* Al(C2H5)3* → Al(C2H5)2* + C2H5* over IrAl(110) terminated by Al and Ir, F precoverage 9.8 nm⁻², lateral cell area: 1.02 nm²: harmonic transition-state theory on r2SCAN+rVV10//rev-vdW-DF2 (remark: the same calculation in rev-vdW-DF2 missed its lab check on clean surfaces' barriers; the layer has a lower arrangement that the search missed; the saddle has no imaginary mode on a rigid slab; the surface itself rearranges; the search may have missed a lower arrangement of the layer; may include a further rebuilding of the surface; any barrier to entering the layer is left out; may be too fast, as any rise to the separated fragments isn't counted) log10 γ (reaction probability per gas-phase collision with the surface, no blocking by the layer, 300 °C) 0.0
* hydroxylated α-Al2O3(1-102), with 4.1 terminal OH and 4.1 bridging OH per nm², band of the symmetric Si-C stretch of CH3 bonded to Si (one mode per cell) at the reacting site after the step O-H* + SiMe3(NMe2) → O-SiMe3* + HNMe2, 1.2 nm² cell: rev-vdW-DF2 (remark: not checked against measurements; the product may have lower forms) IR intensity per cell from the dynamic dipole normal to the surface 0.4 km/mol
* rhombohedral perovskite lanthanum aluminum oxide, vanadium dopant on an aluminum site, charge +2, atom: O with 1 V at 1.87 Å, 1 Al at 1.98 Å and 4 La at 2.56 to 2.94 Å, 1.9 Å from the defect: PBEsol ΔSCF on r2SCAN geometries (remark: such values missed their lab check) O 1s core-level shift relative to the perfect crystal 0.55 eV
* polar orthorhombic (Pca21) HfO2 with Ba on 6.25% of the cation sites and Mo on 6.25% of the cation sites, stress-free, one quasi-random Hf28Ba2Mo2O64 cell, uniform polarization reversal with oxygen crossing the cation planes, through Pbcm: GGA-PBEsol (remark: the same calculation in r2SCAN+rVV10 missed its lab check; real films switch at far lower fields) intrinsic Ec from the steepest slope of the path (forward) 16.1 MV/cm, backward intrinsic coercive field (maximum-slope estimate from the switching path) 15.1 MV/cm